Simulation summary

clean (001)-oriented C54 TiSi₂ surface, Br atom (in Br2Si; bonded to Si, and to Ti of the surface; one of 2 alike) of reacted SiBr4 (split into Br2Si (on Si and Ti) and 2 × Br (on Ti)), areal coverage of 0.64 per square nanometer by r2SCAN+rVV10 (remark: the thin slab distorts; the surface is metastable, as it has a lower form; other products may be lower) → d(Br–Si) 2.34 angstrom, Br(adsorbate)-Ti(surface) bond distance 2.84 angstrom, vertical distance above the highest heavy atom of the adsorbate-free surface 2.8 angstrom